Computed values

According to r²SCAN, the (10-1) surface of Ca4GeN4 in P21/c has an E_surf of 1.14 J/m^2.
According to r²SCAN, La₅Pd₂Sb in No. 140 has a bulk modulus B_0 of 52 GPa.